Calculations on a Ga atom (bonded to 4 O; 3.90 Å from the defect) at an O vacancy (charge +2; the missing O was bonded to 3 In and 1 Ga; nearest metals In at 2.0 Å, In at 2.1 Å, Ga at 2.3 Å, In at 2.5 Å and Ga at 3.3 Å) in amorphous In-Ga oxide (In:Ga = 1:1) with HSE06 on r2SCAN geometries (remark: such values missed their lab check; a learned potential made the glass) yield a quadrupole coupling C_Q of ⁷¹Ga of 23.6 MHz.

With HSE06//r2SCAN+rVV10, we obtain for germanium (100)-(2×1) whose dimers each hold one OH and one hydrogen, all OH on the same side of the row, after 3.1 OH per nm² are replaced by fluorine (periodic surface cell, 1.28 nm² in area) (remark: r2SCAN+rVV10 missed its lab check on level shifts) a shift of the vacuum level from the unmodified surface (against the potential deep in the slab) of 1.03 eV.